DFT results

P21/c Hf0.5Zr0.5O2 co-doped with 3.12% Al and 3.12% Ga on the cation sublattice, charge-compensated by vacancies on 1.56% of O sites, fully relaxed, single Hf15Zr15AlGaO63 SQS | r2SCAN+rVV10 | density ρ 7.760 g/cm³ | effective polar vibrational mode frequency 345 cm⁻¹
rutile TiO2 with 2 Gd for Ti and 1 O vacancy in 8 formula units, lowest arrangement found, stress-free, space group C2, the ideal rutile cell's axes a ≤ b, single domain at 0 K and fixed strain | r2SCAN+rVV10 with PBEsol's Born charges and ε∞ (remark: this method missed its lab check; undoped rutile TiO2 comes out much too soft) | smallest principal value of the zero-frequency dielectric tensor 13.9 | middle principal value of the diagonalised static permittivity tensor 46.0 | static dielectric constant κ along the highest-permittivity principal axis 52.8
Al1 Zr1 (space group Cmcm, #63), stoichiometric composition | RPBE + transition-state theory with r2SCAN vibrations (remark: the same calculation in r2SCAN missed its lab check on diffusion in compounds; a lower path may exist) | E_a(D_f.u., ∥ a, 300 °C) for net transport of whole formula units, non-tracer 4.20 eV | common logarithm of the a-axis net-transport diffusivity (not the tracer value) of whole formula units in cm²/s at 100 °C -57.1 | common logarithm of the a-axis net-transport diffusivity (not the tracer value) of whole formula units in cm²/s at 300 °C -37.4 | common logarithm of the a-axis net-transport diffusivity (not the tracer value) of whole formula units in cm²/s at 400 °C -31.9
interstitial O in amorphous In-Ga-Zn oxide (In:Ga:Zn = 5:1:6), at a site where it rests at charge 0 as a peroxide ion, with O bonded to In at 2.24 Å, In at 2.31 Å, Zn at 2.42 Å, and O bonded to In at 2.20 Å, In at 2.31 Å, In at 2.35 Å | DFT-r2SCAN (remark: a learned potential made the glass; not checked against measurements, and a related check on crystals missed; a single hole may be bound too weakly; one site in one model) | defect correlation energy U_eff -0.48 eV
baddeleyite-type hafnium dioxide, hydrogen-nitrogen pair (H_i–N_i), charge +2, C1 symmetry, local vibrational mode: the 3rd highest of 4, a bend or wag of H across its bond to N | DFT-r2SCAN (remark: the structure may be metastable in r2SCAN) | fraction of the mode's kinetic energy localized on the defect's H atom 0.88 | fraction of the mode's kinetic energy localized on the defect's N atom 0.06 | mode kinetic energy fraction on O at 1.44 Å from the defect's N 0.04
elementary step C2H5* → CH3CH* + H* at the Al/Ni-terminated (110) surface of NiAl | r2SCAN+rVV10//rev-vdW-DF2 (remark: the same calculation in rev-vdW-DF2 missed its lab check) | E_a from the adsorbed reactant 0.67 eV
gas-phase EI fragmentation WH2Cl4 + e⁻ → [WH2Cl3]⁺ + Cl + 2e⁻ | B2GP-PLYP-D3(BJ)//ωB97X-D3(BJ) (remark: not checked against measurements) | thermochemical threshold at 0 K 10.91 eV
one Ti atom on free-standing pristine monolayer 1H-MoS2, at 6% biaxial tension | r2SCAN+rVV10 (remark: this method missed its lab check) | maximum binding energy over all sites, relative to the free atom (positive = bound) 4.39 eV | energy change on moving one Ti atom from the bulk to its most stable site 0.48 eV
CH2NC(CH3)NC* + O* → CHNC(CH3)NC* + OH* step on the (111) surface of Rh | rev-vdW-DF2 (remark: not checked against measurements) | Δ_rE for separately adsorbed species -0.01 eV
oxygen adatom on amorphous SiO2 with a surface OH density of 4.1 per nm², 0.69 adsorbates per nm² | r2SCAN+rVV10 (remark: distant slab atoms move, so it may depend on the cell's size; one small patch, and a learned potential made the glass; the surface is metastable, as it has a lower form; a bond of the surface opens) | net Bader charge of the adsorbate -0.84 e | adsorbate-induced shift of the vacuum level -0.06 eV | modulus of the adsorbate's Hirshfeld-projected spin magnetic moment 0.00 Bohr magnetons
interstitial H in amorphous InGaZnO4, mean over samples, Fermi level at the conduction band minimum, against ½H2 | DD-PBE0 (remark: a learned potential made the glass; not checked against measurements) | E_form (q = +1, most stable site) -0.68 eV | ΔE_f(q = -1) at the lowest-energy site, with q = -1 limited to the hydride 0.23 eV
isolated neutral He–Os atom pair, lowest-energy electronic solution found, vs. two non-interacting atoms | scalar-relativistic PBE0 (remark: not checked against measurements; lacks spin-orbit coupling, which matters here) | interaction energy at a separation of 1.2 Å 6.227 eV | interaction energy at a separation of 1.3 Å 3.824 eV | interaction energy at a separation of 1.4 Å 2.512 eV | interaction energy at a separation of 1.5 Å 1.847 eV | interaction energy at a separation of 1.6 Å 1.544 eV | interaction energy at a separation of 1.8 Å 1.020 eV
the reaction C2H4* → CH2CH* + H* on Ru/Si-terminated CsCl-type RuSi(110) | RPBE//rev-vdW-DF2 (remark: not checked against measurements) | Δ_rE for separately adsorbed species 0.57 eV
Au1 Ca1 Sn1 (space group Imm2, #44), r2SCAN-optimized geometry with lattice parameters a < b < c | LAK + Boltzmann transport with a constant mean free path (remark: not checked against measurements) | [ρ(B) − ρ(0)]/ρ(0) (orbital, B ⊥ J, mean of three axes, Bλ = 100 T nm) 1.1 % | [ρ(B) − ρ(0)]/ρ(0) (orbital, B ⊥ J, mean of three axes, Bλ = 1000 T nm) 37 % | longitudinal orbital magnetoresistance Δρ/ρ at Bℓ = 100 T nm, averaged over three axes 0.30 % | longitudinal orbital magnetoresistance Δρ/ρ at Bℓ = 1000 T nm, averaged over three axes 6.2 %
Si–O bond cleavage in Si(OSiH3)F2-OSiH3 (a cluster model of SiO2) by OH⁻ in aqueous solution, plus 3 explicit H2O, etchant conc. 1 M, proceeding associatively | ωB97M-V/SMD//B3LYP-D4 (remark: this method missed its lab check) | gas-phase electronic contribution to the activation free energy at 25 °C 62.5 kJ/mol | continuum solvation correction ΔΔG_solv to the free-energy barrier at 25 °C 3.9 kJ/mol | ZPE part of the Gibbs barrier (25 °C) -4.1 kJ/mol | thermal enthalpy component of the free energy barrier at 25 °C -2.5 kJ/mol | entropic component of the activation free energy (−TΔS, 25 °C) 5.9 kJ/mol
disilicon dinitride oxide (space group Cmc2_1, #36), vacancy-hydrogen pair (Va_O–H_i), charge state -1 | DFT-r2SCAN (remark: such values missed their lab check; the frozen core may make Si's shifts 10 to 20% too large) | initial-state chemical shift of the silicon 2p binding energy, referenced to the perfect lattice, for the atom with the higher value of 2 distinct kinds lying 3.9 Å from the centre of the defect -0.54 eV | initial-state ΔBE(Si 2p) vs. defect-free crystal (single atom at r = 4.4 Å from defect center) -0.78 eV